Simulation summary

According to rev-vdW-DF2, the elementary step W(OH)Cl4* + * → WCl4* + OH* on W(110) (remark: this method puts whole depositions too far uphill) has a reaction energy E_rxn, non-interacting separate adsorbates of -0.52 eV.

At the PBE0-D3(BJ) level, the gas-phase reaction WO2I2 + NH3 → WO2I(NH2) + HI (remark: not checked against measurements; the barrier from the reactants' complex may be much higher) shows a ΔH^‡ at 298 K for one step, referenced to isolated reactants of 58.0 kJ mol⁻¹ and an activation entropy at 298 K and 1 bar for a single step, relative to separated reactants of -144 J/(mol K).

According to optB86b-vdW, a 4-layer stack of MoSi2N4 in AbBcBbA BcCaCcB AbBcBbA BcCaCcB stacking (site letters run upward through the stack, cations lowercase and anions uppercase) (remark: not checked against measurements) has a lattice constant (fixed at the monolayer value) of 2.903 angstrom, a layer-layer binding energy per vdW interface of 26.88 meV/Å^2, a potential step (top vacuum minus bottom vacuum) of 137.2 mV and an out-of-plane 2D polarization (positive upward) of 1.215 pC/m.

At the ωB97X-D3(BJ) level, gaseous FeF(CO)3⁺ (quintet, cation of: tricarbonylfluoroiron) shows a minimum Hirshfeld spin population on a single CO ligand of 0.05 and a highest Hirshfeld spin density on any one CO ligand of 0.06.

According to r²SCAN, an O atom (bonded to 3 In and 1 Zn at 2.06 to 2.17 Å) in a-InGaZnO (In:Ga:Zn = 3:1:2) (quenched, defect-free, sample ID 6) (remark: such values missed their lab check; a learned potential made the glass) has a C_Q(¹⁷O) of 1.24 MHz and a quadrupolar asymmetry of 0.85.

According to r²SCAN on HSE06 geometries, interstitial Au in low quartz (SiO2) (charge +2, spin 1/2, about C2 symmetry, nucleus: O with 2 Si at 1.62 to 1.66 Å, 2.58 Å from the atom with the most spin, mean of 2 alike) (remark: in a test radical the isotropic part was over 25% off the all-electron value) has a ¹⁷O A_iso of -24.2 MHz and an anisotropic ¹⁷O hyperfine coupling constant b (A∥ = a + 2b) of -6.62 MHz.

According to r²SCAN+rVV10, wurtzite AlN co-doped with Zn (16.7% of cation sites) and Ti (16.7% of cation sites) ((0001) film, equibiaxial strain +1%, one SQS realization, cell contents Al32Zn8Ti8N48) has a CN_eff(N) of 3.9 and a mean bond length of nitrogen atoms of 1.919 angstrom.

According to r²SCAN, a substitutional C impurity at the Si site in β-Si3N4 (net charge -2, off-centre C in the optimised geometry) has a d(C–N) for the 4th closest N atom among the neighbours of C and of its initial site of 2.83 angstrom and a C–N stretching force constant for the 4th nearest N among the neighbors of C and of its initial site of 0.0 eV/Å².

At the PBEsol on r²SCAN geometries level, the intrinsic stacking fault (ISF) on (111) in InP (F-43m) (using a short periodic cell) (remark: the same calculation in r2SCAN missed its lab check on alloys) shows a fault energy per unit area of 18.6 mJ/m².

At the ωB97M-V/SMD//B3LYP-D4 level, the first transition state in the aqueous cleavage of the B-O bond of B(OH)2-OSi(OH)3 (a cluster model of borosilicate glass) by water (helped by F⁻) (3 further explicit waters, etchant at 1 mol/L, associative path; at this point: B-O forms) shows a B(central)–O(leaving) Wiberg index of 0.90, an IAO-derived charge of the boron center of 0.91 e, a net atomic charge of the leaving O from IAO population analysis of -0.89 e and a WBI(B–O, forming) of 0.28.

According to HSE06 on r²SCAN geometries, an O atom (neighbours In at 2.06 Å (which has 4 O), In at 2.09 Å (5 O), In at 2.25 Å (6 O), In at 2.54 Å (7 O); 2.5 Å from the defect) at an O vacancy holding one H (charge +1; as H on metal; the missing O was bonded to 3 In; nearest metals In at 2.1 Å, In at 2.1 Å, In at 2.6 Å, In at 3.3 Å and Zn at 3.5 Å) in amorphous In-Ga-Zn oxide (In:Ga:Zn = 2:1:2) (remark: such values missed their lab check; a learned potential made the glass) has a C_Q(¹⁷O) of 3.05 MHz and a quadrupolar asymmetry of 0.53.

At the rev-vdW-DF2 level, an adlayer of dmbd on Ru/Si-terminated CsCl-type RuSi(110) (1.7 nm² cell, dmbd: 2,3-dimethylbutadiene) (remark: not checked against measurements; a forced packing, past saturation) shows a mean energy of adsorption per adsorbed species at 2.9 nm⁻² (more negative = stronger binding, zero = unbound) of -0.70 eV and a mean energy of adsorption per adsorbed species at 4.1 nm⁻² (more negative = stronger binding, zero = unbound) of -0.09 eV.

At the HSE06-D3(BJ)//r²SCAN+rVV10 level, MoO2Cl2 adsorbed on pristine amorphous HfO2 (1.19 nm² supercell) (remark: not checked against measurements; one patch of a glass that a learned potential made) shows an E_ads of the molecule (negative = bound) of -3.23 eV.

At the transition-state theory on optB88-vdW//r²SCAN+rVV10 level, the reaction HfCl4 → HfCl3* + Cl* at a full inhibitor layer of bis(dimethylamino)dimethylsilane (bound by SiMe2(NMe2)2 + H* → SiC4H12N* + C2H7N; 1.9 per nm²), less one molecule per cell, on disordered RuO2/Ru(0001) with 3.8 OH nm⁻², a stand-in for ruthenium's native oxide (lateral cell area 1.57 nm², under 10 Pa of gas) (remark: not checked against measurements; its electronic state is in doubt; one patch of a glass that a learned potential made; with estimated vibrations) shows a k_B T² d ln k/dT for the reaction from the adsorbed state at 250 °C of 0.07 eV, a log10 of the first-order rate constant for reaction of the adsorbed species, in s⁻¹, at 250 °C of 12.5, a lg(k_rev/s⁻¹), T = 250 °C of 3.7 and a base-10 logarithm of the reactive sticking coefficient, 250 °C of 0.0.

According to r²SCAN on r²SCAN+rVV10 geometries, a surface Ru atom (bonded to 2 H and 9 Ru, and to O of the adsorbate; level with the adsorbate-free surface's top heavy atom; one of 3 alike) beside reacted acetone (turned into C3H7O (with H from the slab, on Ru)) on H-covered Ru(0001) (θ = 1 ML, fcc sites) (adsorption density 0.99 nm⁻²) (remark: other products may be lower) has an initial-state Bader charge of Ru (no core hole) of 0.30 e and a Q_Bader of Ru (final state, incl. core-hole charge) of -0.03 e.

According to HSE06 ΔSCF on r²SCAN+rVV10 geometries, a surface O atom (bonded to 2 Al, and to W of the adsorbate; 0.3 Å above the adsorbate-free surface's top heavy atom) beside reacted WF6 (split into F4W (on Al and O) and 2 × F (on Al)) on Al2O3(0001) (α phase, clean surface) (adsorption density 0.73 nm⁻²) (remark: its lab check passed, but had no case like this; other products may be lower; less sure, as electrons probably drifted into a level that the hole pulls down) has an O 1s binding energy (referenced to the vacuum level of the adsorbate-free surface, calibrated to one measured line) of 537.14 eV and an E_B(O 1s) − E_B(substrate O 1s) of 1.90 eV.